First-principles data

Compound; Case; Method; Remark; Result
oxygen-transfer redox reaction MoO2Cl2(g) + CO(g) → MoOCl2(g) + CO2(g); -; ωB97M-V//ωB97X-D3(BJ); this method missed its lab check on activation energies; ΔH‡ (298 K, singlet path, vs. separated reactants) 130.6 kJ mol⁻¹
gas-phase reaction Ti(C5Me5)(OMe)3 + HF → Ti(C5Me5)F(OMe)2 + MeOH; -; ωB97M-V//PBE0-D3(BJ); "not checked against measurements; the reactants first form a complex; the barrier from the reactants' complex may be much higher"; "ΔH‡ (298 K), one step, relative to separated reactants -28.1 kJ mol⁻¹; Gibbs free energy of activation at 298 K and 1 bar (one step, relative to separated reactants) 22 kJ mol⁻¹; Gibbs free energy of activation at 500 K and 1 bar (one step, relative to separated reactants) 55 kJ mol⁻¹; Gibbs free energy of activation at 700 K and 1 bar (one step, relative to separated reactants) 87 kJ mol⁻¹"
gas-phase ligand-exchange reaction MoO2Cl2 + SiH2I2 → MoO2ClI + SiH2ClI; -; PW6B95-D3(BJ)//ωB97X-D3(BJ); not checked against measurements; ΔH‡ (298 K, singlet path, vs. separated reactants) 81.3 kJ mol⁻¹
gas-phase reaction Ru(EtCp)Et(CO)2 + NH3 → RuEt(NH2)(CO)2 + EtCpH; -; CCSD(T)//PBE0-D3(BJ); "not checked against measurements; the saddle lies below the separated products; the barrier from the reactants' complex may be much higher"; ΔH‡ (298 K), one step, relative to separated reactants 159.4 kJ mol⁻¹
gas-phase reaction Mg(OtBu)2 → Mg(OH)(OtBu) + Me2C=CH2; -; ωB97M-V//PBE0-D3(BJ); not checked against measurements; "ΔH‡ (298 K), one step 261.7 kJ mol⁻¹; single-step barrier height in Gibbs free energy at 298 K and 1 bar 255 kJ mol⁻¹; single-step barrier height in Gibbs free energy at 500 K and 1 bar 251 kJ mol⁻¹; single-step barrier height in Gibbs free energy at 700 K and 1 bar 246 kJ mol⁻¹"
gas-phase reaction HfI4 + Si(OH)(OSiH3)3 → Hf(OH)I3 + SiI(OSiH3)3; "second reactant: a molecular model of a lone silanol; surface modeled: silica"; PW6B95-D3(BJ)//ωB97X-D3(BJ); "not checked against measurements; the saddle lies below the separated products; another of the model's groups binds in the highest saddle, which may lie too low"; ΔH‡ (298 K, singlet path, vs. separated reactants) 2.0 kJ mol⁻¹
gas-phase reaction Y(NEt2)3 → YH(NEt2)2 + EtN=CHMe; -; CCSD(T)//PBE0-D3(BJ); "not checked against measurements; the saddle lies below the separated products"; ΔH‡ (298 K), one step 92.2 kJ mol⁻¹
gas-phase reaction YH3 + H2O → YH2(OH) + H2; -; r²SCAN-D4//PBE0-D3(BJ); "not checked against measurements; the reactants first form a complex; the barrier from the reactants' complex may be much higher"; ΔH‡ (298 K), one step, relative to separated reactants -124.9 kJ mol⁻¹
gas-phase reaction BiF3 + NH3 → BiF2(NH2) + HF; -; PBE0-D3(BJ); "not checked against measurements; the saddle lies below the separated products; the barrier from the reactants' complex may be much higher"; "ΔH‡ (298 K), one step, relative to separated reactants -1.0 kJ mol⁻¹; entropy of activation at 298 K and 1 bar (elementary step, from separated reactants) -135 J/(mol K)"
gas-phase reaction Ta(vinyl)F4 → TaHF4 + C2H2; -; PBE0-D3(BJ); "not checked against measurements; the saddle lies below the separated products"; "ΔH‡ (298 K), one step 209.6 kJ mol⁻¹; ΔS^‡ for one step at 298 K, 1 bar -1 J/(mol K)"
gas-phase reaction Mo(NtBu)2(StBu)2 + SiH4 → Mo(NtBu)2H(StBu) + SiH3(StBu); -; ωB97M(2)//PBE0-D3(BJ); not checked against measurements; ΔH‡ (298 K), one step, relative to separated reactants 92.7 kJ mol⁻¹
gas-phase reaction Ga(NEtMe)3 → Ga(NHMe)(NEtMe)2 + C2H4; -; ωB97M(2)//PBE0-D3(BJ); not checked against measurements; ΔH‡ (298 K), one step 268.9 kJ mol⁻¹
gas-phase reaction Y(iPr)3 → YH(iPr)2 + propene; -; PBE0-D3(BJ); "not checked against measurements; the saddle lies below the separated products"; "ΔH‡ (298 K), one step 57.9 kJ mol⁻¹; ΔS^‡ for one step at 298 K, 1 bar -19 J/(mol K)"
the gas-phase addition RuO4 + H2 → RuO2(OH)2; -; PBE0-D3(BJ)//ωB97X-D3(BJ); not checked against measurements; ΔH‡ (298 K, singlet path, vs. separated reactants) 44.6 kJ mol⁻¹
gas-phase reaction SiHMe(OEt)2 + H2O → SiHMe(OH)(OEt) + EtOH; -; ωB97M(2)//PBE0-D3(BJ); "not checked against measurements; the barrier from the reactants' complex may be much higher"; ΔH‡ (298 K), one step, relative to separated reactants 92.8 kJ mol⁻¹
the gas-phase reaction ZnCl(NEtMe) → ZnCl(NHMe) + C2H4; -; CCSD(T)//PBE0-D3(BJ); not checked against measurements; ΔH‡ (298 K), one step 269.8 kJ mol⁻¹